Simulation summary

With HISS, we obtain for MgCd4S3Se2(11-20) (R3m) (6.3 Å thick layer) an E_vac − E_VBM of 6.7 eV.

With LDA, we obtain for the (100) surface of AgTlI2 (I4/mcm) (12.3 Å film) an E_vac − E_VBM of 6.2 eV.

With HSE06, we obtain for the (11-20) surface of PbCdSnS3 (P3m1) (6.0 Å film) an E_vac − E_VBM of 5.1 eV.

Calculations on ScCoP(010) (Pnma) (7.4 Å thick layer) with HISS yield an E_vac − E_VBM of 4.3 eV.

Calculations on a two-dimensional crystal of In2Si2TeS5 with r2SCAN (remark: doubtful) yield an E_vac − E_VBM of 6.4 eV.

Calculations on the (11-20) surface of KNaGe2As2 (P3m1) (3.8 Å film) with PBEsol yield an E_vac − E_VBM of 3.2 eV.

Calculations on NaMgCuF6(11-20) (P312) (10.3 Å thick layer) with mBEEF (remark: doubtful: the run may have ended in a false, metastable or unconverged electronic or spin state) yield an E_vac − E_VBM of 8.8 eV.

Calculations on RbZnInAs2(100) (C2/m) (20.2 Å thick layer) with optB88-vdW yield an E_vac − E_VBM of 4.0 eV.

Calculations on a neutral Co-site vacancy in a sheet of CoTeI (36 atoms per supercell) with PBEsol (remark: doubtful) yield an E_vac − E_VBM of 4.7 eV.

With r2SCAN, we obtain for SnGe3(001) (Cmcm) (d_slab = 6.3 Å, hydrogen termination) an E_vac − E_VBM of 4.7 eV.

With HSE06, we obtain for KGaPo2(101) (I4/mcm) (8.2 Å thick layer) an E_vac − E_VBM of 4.9 eV.

Calculations on a (001)-oriented surface of sodium hyperoxide (NaO2) (Pa-3) (10.9 Å thick layer) with r2SCAN+D4 yield an E_vac − E_VBM of 4.3 eV.

With TASK, we obtain for the (11-20) surface of CaAlSiH (P3m1) (10.3 Å film) an E_vac − E_VBM of 4.3 eV.

With rSCAN, we obtain for SrMg2As2(10-11) (P-3m1) (6.8 Å thick layer) an E_vac − E_VBM of 4.1 eV.

Calculations on a two-dimensional crystal of calcium diiodide (CaI2) (R-3m) (2-layer-thick film) with PBEsol yield an E_vac − E_VBM of 6.7 eV.

With PBEsol, we obtain for the (100) surface of YSc2N3 (P4/nmm) (9.8 Å film) an E_vac − E_VBM of 3.1 eV.

Calculations on a (101)-oriented surface of C3A (Ca3Al2O6) (I4/mmm) (3.6 Å thick layer) with vdW-DF3-opt1 yield an E_vac − E_VBM of 5.7 eV.

Calculations on a sheet of SrO4Cl2 (Ccce) (2 layers) with vdW-DF3-opt2 yield an E_vac − E_VBM of 4.8 eV.

Calculations on RbGeF2Cl(010) (P2_1/m) (18.0 Å thick layer) with SG4 yield an E_vac − E_VBM of 5.8 eV.

Calculations on Al5P3As2(010) (Cm) (5.9 Å thick layer) with PBEsol yield an E_vac − E_VBM of 5.5 eV.

With vdW-DF-cx, we obtain for Sr2ZnNBi(010) (P2_1/m) (6.3 Å thick layer) (remark: doubtful) an E_vac − E_VBM of 3.1 eV.

Calculations on KAg3Te2(110) (C2/m) (8.6 Å thick layer) with PBEsol+D3 yield an E_vac − E_VBM of 3.9 eV.

Calculations on Cd5ZnO6(010) (C2/m) (14.7 Å thick layer) with HISS yield an E_vac − E_VBM of 5.5 eV.

With HISS, we obtain for a two-dimensional crystal of Mo3S2SeTe3 (Cm) (2-layer-thick film) (remark: doubtful) an E_vac − E_VBM of 6.0 eV.

Calculations on a two-dimensional crystal of MgSn3O4 (C2/m) (2-layer-thick film) with rVV10 yield an E_vac − E_VBM of 4.8 eV.

Calculations on InGa2AlSe6(001) (C2/c) (6.5 Å thick layer) with r2SCAN yield an E_vac − E_VBM of 6.2 eV.

Calculations on a sheet of At (Cmce) (4 layers) with MGGAC yield an E_vac − E_VBM of 6.1 eV.

Calculations on a (010)-oriented surface of disodium acetylide (NaC) (Immm) (13.5 Å thick layer) with HLE17 yield an E_vac − E_VBM of 6.4 eV.

Calculations on In3Al2N2P3(100) (Imm2) (5.6 Å thick layer) with r2SCAN+D3(BJ) yield an E_vac − E_VBM of 5.1 eV.

With r2SCAN, we obtain for the (100) surface of SrTe3 (P-421m) (11.6 Å film) an E_vac − E_VBM of 5.4 eV.

Calculations on the (110) surface of Rb2PdF3Br (Amm2) (3.6 Å film) with HISS (remark: doubtful: the cells may differ in a second way, such as a distortion that only some of them made, so their differences needn't come from the stated change) yield an E_vac − E_VBM of 7.0 eV.

Calculations on AgCuAl2Te4(100) (I-42m) (15.2 Å thick layer) with PBEsol yield an E_vac − E_VBM of 5.0 eV.